Computed values

Crystal  Symmetry  Case  Method  Remark  Result  measured
(0 0 1) MnP-type NiGe surface  -  11.5 Å slab  SevenNet-0 (machine-learned potential)  -  surface energy σ 0.96 J/m^2  -
Ga2Al2P3As  Cm, no. 8  -  r²SCAN  -  shortest interatomic contact 2.357 Å  -
RuCo2AgAl4  R-3m, no. 166  nickel substituting for cobalt, 1/8 substitution  GGA-PBEsol  -  a 4.171 Å; c-axis length 20.58 Å; average nearest-neighbor distance at the 14-coordinate dopant site 2.738 Å; volumetric strain based on volume per atom 0.182 %  -
NbZrO4  P-4m2  neutral O vacancy (10-fold site), 24-atom cell  GGA-PBEsol  doubtful  density of electronic states g(E) within roughly 0.4 eV on either side of the Fermi level 0.425 states/eV per atom  -
Al3In3S7  Pm, no. 6  -  optB88-vdW  doubtful: it includes the strain energy of another functional's geometry  In6S7–Al6S7 mixing energy (P21/m endmembers as reference) -17.63 meV per atom  -
Rh2S3  -  thin (0001)-oriented layer, thickness ≈ 8 Å, Ir substituted for the outermost Rh  HSE06@PBE  -  computed direct band gap 0.762 eV  -
WMo2C3  P-6m2, no. 187  neutral nitrogen at an interstitial site, cell size N_atoms = 24  optB88-vdW  -  density of electronic states g(E) within roughly 0.4 eV on either side of the Fermi level 0.193 states/eV per atom  -
Hg5Se2Te3  C2, no. 5  -  GGA-PBE  doubtful  ΔHf -0.16 eV per atom  -
NbW4  R-3m, no. 166  -  GGA-PBEsol  -  density of electronic states g(E) within roughly 0.4 eV on either side of the Fermi level 0.417 states/eV per atom  -
InGaAlAs3  P1, no. 1  neutral arsenic monovacancy (site 1 of 6), cell size N_atoms = 24  revPBE  -  computed energy of the lowest unoccupied state relative to the highest occupied state 0.000 eV  -
Mg3SSe2  I-4m2, no. 119  antimony substituting for selenium, 10% Sb substitution  r²SCAN  -  a 4.141 Å; c-axis length 17.79 Å; average nearest-neighbor distance at the 4-coordinate dopant site 2.772 Å; volumetric strain based on volume per atom 1.976 %  -
β-Si3N4  P6_3/m, no. 176  -  GGA-PBEsol  -  a 7.648 Å; c-axis length 2.919 Å; density 3.151 g/cm³; ⟨dNN⟩ 1.741 Å; shortest interatomic contact 1.738 Å  a = 7.607, c = 2.911 Å (β), density = 3.1 g/cm³ (β, ceramic, hot-pressed)
CoAg  P-6m2  (11-20) surface, 5.3 Å film  GGA-PBEsol  -  density of electronic states g(E) within roughly 0.2 eV on either side of the Fermi level 1.078 states/eV per atom; maximum spin magnetic moment on a single atom 1.791 Bohr magnetons  -
(1 1 0) Cu surface  Fm-3m, no. 225  5.0 Å slab  GGA-PBEsol  doubtful  density of electronic states g(E) within roughly 0.2 eV on either side of the Fermi level 0.360 states/eV per atom  -
L12 ScAl3  Pm-3m, no. 221  titanium substituting for scandium, 6.25% Ti substitution  r²SCAN  -  a 4.078 Å; average nearest-neighbor distance at the 12-coordinate dopant site 2.847 Å; volumetric strain based on volume per atom -0.615 %  -
HfRh3  Pm-3m  (111) surface, 4.5 Å film  GGA-PBE  -  ⟨dNN⟩ 2.655 Å; distance between the top and bottom atomic planes of the slab 2.144 Å; shortest interatomic contact 2.655 Å  -
α-NaS  P-62m, no. 189  -  DFT-LDA  -  computed band-gap energy 0.66 eV  -
InAlN2  Pmn2_1, no. 31  -  PET-OMAD-S (machine-learned potential)  -  GH 82.71 GPa; VRH Young's modulus 211.7 GPa; Poisson's ratio (Hill) 0.280; theoretical Vickers hardness (Hv, empirical model) 12.49 GPa; polycrystalline longitudinal sound velocity 6.997 km s⁻¹; vt (polycrystal) 3.868 km s⁻¹  -
In2SeS  P-3m1, no. 164  2D slab, 2-layer-thick film  HSE06@PBE  -  IP 6.42 eV  -
SiO2  -  thin (001)-oriented layer, thickness ≈ 9 Å, Se substituted for the outermost O  GGA-PBEsol  -  computed direct band gap 2.411 eV  -
Zn17GaSe3S6Te9  Cm, no. 8  -  HSE  -  maximum spin magnetic moment on a single atom 0.229 Bohr magnetons  -
LaRu2Si2  I4/mmm  -  GGA-PBE  -  density of electronic states g(E) within roughly 0.4 eV on either side of the Fermi level 0.480 states/eV per atom  -
Ca2AgZn  Amm2  (010) surface, 4.0 Å film  GGA-PBEsol  -  work function φ 2.86 eV  -
Mg3ZnCd2O6  Pm, no. 6  -  GGA-PBEsol  -  MgZnO2–MgCdO2 mixing energy (Pm endmembers as reference) 0.381 meV per atom  -
Sb4Se3Te3  Pm, no. 6  2D slab, 1-layer slab  PBE+D3(BJ)  doubtful  IP 5.42 eV  -
(1 0 0) YNbO4 surface  P2_1, no. 4  15.6 Å slab  GGA-PBE  -  IP 6.78 eV  -
(11-20) GaAlSb2 surface  R3m, no. 160  4.3 Å slab  SevenNet-0 (machine-learned potential)  -  surface energy σ 0.33 J/m^2  -
MoW2O9  Cmmm, no. 65  -  GGA-PBE  -  ΔHf -2.04 eV per atom  -
(1 1 0) KAg3Se2 surface  C2/m, no. 12  12.7 Å slab  PBE+D3(BJ)  doubtful: it includes the strain energy of another functional's geometry  surface energy σ 0.56 J/m^2  -
NaCl-type InP  -  -  GGA-PBEsol  -  a 5.458 Å; density 5.957 g/cm³; ⟨dNN⟩ 2.729 Å; shortest interatomic contact 2.729 Å  InP (F-43m): density = 4.81 g/cm³
(1 1 0) zinc-blende CuBr surface  -  15.8 Å slab  GGA-PBEsol  -  surface energy σ -0.02 J/m^2  -
(11-20) Al3B2P2As3 surface  R3m, no. 160  3.7 Å slab  GGA-PBEsol  -  IP 5.48 eV  -